Simulation summary

When Mg₂Pt₄AlGa₃ (C2) is calculated with GGA-PBEsol, the N(E) within ~0.4 eV of EF is 0.349 states/eV per atom and the total-energy difference E − E(ordered Fmm2) is -0.458 meV per atom. When PbHg₃Te₄ (P4̄3m) is calculated with GGA-PBEsol, the crystallographic density Dx is 7.316 g/cm³, the mean NN distance is 2.872 angstrom, the unit-cell edge length a is 6.690 angstrom and the mean distance between the lead site and the 4 closest atoms is 3.072 angstrom. We ran HSE on CsIF₂ (P6₃/mmc) and found that its volume per atom is 34.1 Å3/atom. We ran r²SCAN on CsAlTe₂ (C2/c) and found that its E_form is -1.02 eV atom⁻¹. We ran HSE on HfPdMnGa (F-43m) and found that its volume per atom is 15.1 Å3/atom. When Ca₂WSeO₈ (P2/c) ([100] axis strained by +2.25%, remaining dimensions unchanged) is calculated with GGA-PBEsol, the calculated bandgap is 3.49 eV. We ran PBEsol+SOC on AgNiS2 (P63/mmc) and found that its N(E) within ~0.2 eV of EF is 0.642 states/eV per atom. We ran HSE on Hf₃NbO₈ (Cmmm) (under uniaxial strain of -2% in the [001] direction) (remark: doubtful: a missing or small moment may come from starting with too little spin, or none) and found that its N(E) within ~0.4 eV of EF is 0.254 states/eV per atom. When K₃SeO₄F (I4/mcm) (+2.25% shear deformation between [100] and [001]) is calculated with r²SCAN, the electron band mass is 0.67 m₀. We ran HSE06+D3 on cyclohexasulfur (S) ((112̄0) biaxial strain, ε∥ = -2.25%, ε⊥ = 0) and found that its E_onset (α = 10 μm⁻¹) is 4.292 eV, its R(589 nm) is 14.66 %, its n(589 nm) is 2.241, its extinction coefficient at 589 nm is 0.000, its n(193 nm) is 2.043 and its extinction coefficient at 193 nm is 0.929. In the lab, unstrained S (Fddd) shows a refractive index of 2.038 (native sulphur). We ran MACE-MPA-0 (machine-learned potential) on LaYBiO₂ (P4/mmm) and found that its elastic stiffness constant C44 is 7.07 GPa and its νH is 0.376. We ran r²SCAN on Rb₂Ag₂ZrSe₄ (C222) (P = 2 GPa) (remark: doubtful) and found that its electron band mass is 0.41 m₀. When InGa₃AsSb₃ (Amm2) is calculated with r²SCAN, the median photon energy hν for optical transitions is 3.239 eV. When ScWN₃ (C2/m) (using the YWN₃ cell parameters) is calculated with HSE, the calculated bandgap is 1.48 eV. When Fe₃In₄ (C2/m) is calculated with r²SCAN, the E_form is 0.19 eV atom⁻¹. When Nb₃Ga₂ (P4/mbm) (using the Hf₃Ga₂ cell parameters) is calculated with HSE03, the N(E) within ~0.2 eV of EF is 0.413 states/eV per atom. When In₄Ga₂AlAs₇ (C2) (biaxial ε∥ = +1.6%, (001) plane) is calculated with r²SCAN, the volume per atom is 26.4 Å3/atom. When Ir₅Ni₂Si₂Ge₂ (P3m1) is calculated with r²SCAN, the N(E) within ~0.4 eV of EF is 0.690 states/eV per atom. We ran r²SCAN on FeSe₄ (C2/m) (using the RuSe₄ cell parameters) and found that its mean NN distance is 2.392 angstrom and its mean distance between the iron site and the 6 closest atoms is 2.421 angstrom. We ran LDA (VWN) on β-MoGe2 (I4/mmm) (+1.6% uniaxial strain along [110]) and found that its N(E) within ~0.2 eV of EF is 0.240 states/eV per atom and its Fermi-surface average of vF is 3.788 10⁵ m/s. We ran r²SCAN on SrFeBi₂O₆ (R3) (under uniaxial strain of +2% in the [0001] direction) and found that its unit-cell edge length a is 5.745 angstrom, its unit-cell edge length c is 15.51 angstrom, its crystallographic density Dx is 7.385 g/cm³, its mean NN distance is 2.145 angstrom, its shortest Bi–neighbor distance in the first coordination shell is 2.210 angstrom and its maximum distance from Bi to its first-shell neighbors is 2.404 angstrom. When Ir₃Co₅ (Pmm2) is calculated with MACE-MPA-0 (machine-learned potential), the E_form is 0.03 eV atom⁻¹. When RbKNaSb (P6₃mc) is calculated with PET-MAD-S 1.6+D3(BJ) (machine-learned potential), the volume per atom is 38.6 Å3/atom. We ran rev-vdW-DF2 on TeOI₂ (Pmmn) and found that its crystallographic density Dx is 5.069 g/cm³, its mean NN distance is 2.455 angstrom, its unit-cell edge length a is 4.270 angstrom, its unit-cell parameter b is 13.89 angstrom, its unit-cell edge length c is 4.390 angstrom and its Te-site bond distance averaged over the first neighbor shell is 1.844 angstrom. We ran PET-OMat-S (machine-learned potential) on KRbCd2Rh2Cl12 (C2) and found that its volume per atom is 29.9 Å3/atom. We ran HSE06+D3 on ordered Ga₀.₅Sc₀.₅N (P3̄m1) and found that its calculated min. direct gap is 3.194 eV. We ran GGA-PBEsol on Cu2Al3 (I4/mmm) and found that its volume per atom is 13.8 Å3/atom. We ran PET-OMat-S (machine-learned potential) on ordered GaP₀.₈₇₅Sb₀.₁₂₅ (I4̄2m) (remark: without LO-TO splitting) and found that its highest phonon wavenumber at q = 0 (without LO–TO splitting) is 358 cm⁻¹. When La4ZnCd2HgSi4 (C2) (at 6 GPa) is calculated with PET-OMAD-S (machine-learned potential), the volume per atom is 21.9 Å3/atom. We ran OFR2 on TaPt6Sn (P4/mmm) (-3% biaxial strain in the (001) plane) and found that its N(E) within ~0.2 eV of EF is 0.591 states/eV per atom, its total energy per atom referenced to zero strain is 33.43 meV per atom and its ⟨σ∥⟩ (tension positive) is -11.85 GPa. We ran SevenNet-0 (machine-learned potential) on Ni₂AgCu₂Al₅ (C2/m) and found that its E_form is -0.39 eV atom⁻¹. When wurtzite ZnSe (P63mc) is calculated with GW (G0W0 from HSE06), the calculated min. direct gap is 2.884 eV. In the lab, ZnSe (P63mc) shows a band gap of 2.8 eV (wurtzite).